## Cu2TiTe3 (P21/m), sheet, 2 layers
HSE06+D3(BJ) results
remark: doubtful
calculated band gap: 0.42 eV

## MoSi2-type Ti2Pd (I4/mmm)
HSE06 results
calculated band gap: 0.00 eV

## hexagonal Ca3Ag3PSb2 (P-62m)
PBEsol+D3 results
calculated band gap: 0.00 eV

## BiInSb2Se6 (Cm), sheet, 1 layer
HSE06+D3 results
calculated band gap: 1.23 eV

## orthorhombic Zr2CSi(1 0 0) surface (Pmn21), 4.8 Å thick
PBEsol results
calculated band gap: 0.00 eV

## trigonal CdGeTeO6(11-20) surface (P312), 7.6 Å thick
HSE06 results
calculated band gap: 2.60 eV

## MgZrPdAg (F-43m), (110) surface, 18.6 Å film
r2SCAN results
calculated band gap: 0.00 eV

## FrSeO2F (P21/m), (010) surface, 9.9 Å film
PBEsol results
calculated band gap: 3.17 eV

## TiPd3 (I4/mmm), (100) surface, 7.7 Å film
r2SCAN results
calculated band gap: 0.00 eV

## monoclinic PtPd5 (C2/m)
optPBE-vdW results
calculated band gap: 0.00 eV

## tetragonal ordered ZnSe0.5Te0.5(1 1 0) surface (I-42d), 6.2 Å thick
N12-SX results
calculated band gap: 2.69 eV
observed: bulk ZnSe0.5Te0.5 (alloy, F-43m): band gap 2.12 eV

## hexagonal ZrRhGa(10-10) surface (P-62m), 6.2 Å thick
vdW-DF2 results
calculated band gap: 0.00 eV

## monoclinic LuPd2Au2 (C2/m)
r2SCAN+SOC results
calculated band gap: 0.00 eV

## orthorhombic GaSF (Pnnm), two-dimensional structure, 2 ML
rVV10 results
calculated band gap: 3.10 eV

## orthorhombic Ba5SrTiO8 (Immm)
OFR2 results
calculated band gap: 2.17 eV

## orthorhombic NaLi2AsO4(1 1 0) surface (Pmn21), 8.4 Å thick
HSE06 results
calculated band gap: 5.68 eV

## tetragonal V8Ni (I4/mmm)
PBEsol results
calculated band gap: 0.00 eV

## GaAl3P2Sb2 (Cm), (010) surface, 4.1 Å film
HSE06 results
calculated band gap: 2.34 eV

## orthorhombic TaPt2 (Cmcm)
OFR2 results
calculated band gap: 0.00 eV

## hexagonal Hf4GaAsN2(11-20) surface (P-6m2), 8.2 Å thick
MVS results
calculated band gap: 0.00 eV

## orthorhombic Hf2Zn2Ga (Cmmm)
r2SCAN+rVV10 results
calculated band gap: 0.00 eV

## tetragonal YNbSi(1 0 0) surface (P4/nmm), 5.9 Å thick
r2SCAN results
calculated band gap: 0.00 eV

## tetragonal SrNiGa3(1 0 0) surface (I4mm), 8.5 Å thick
HSE06 results
calculated band gap: 0.00 eV

## PdIn2, slab model of the (111) surface, ~7 Å thick, outermost In replaced by Zn
HSE06 results
calculated band gap: 0.00 eV

## MnAl2Ga (P42/mnm)
PBEsol results
calculated band gap: 0.00 eV

## triclinic Ga2Al2S2Te3Se (P1)
r2SCAN results
calculated band gap: 2.29 eV

## orthorhombic Ca2MgWN4(1 1 0) surface (Pmn21), 9.5 Å thick
PBEsol results
calculated band gap: 2.15 eV

## rhombohedral ordered BaS0.25Se0.75(11-20) surface (R-3m), 4.6 Å thick
r2SCAN results
calculated band gap: 3.00 eV

## tetragonal Ba2CuO4(0 0 1) surface (I4/mmm), 6.4 Å thick
PBEsol results
calculated band gap: 0.00 eV

## TiPt (P4/mmm)
SCAN+rVV10 results
calculated band gap: 0.00 eV

## orthorhombic InGa3AlP5 (Imm2)
HSE06 results
calculated band gap: 2.11 eV

## monoclinic ScBi3Se6(0 1 0) surface (P21/m), 8.0 Å thick
HISS+SOC results
calculated band gap: 1.27 eV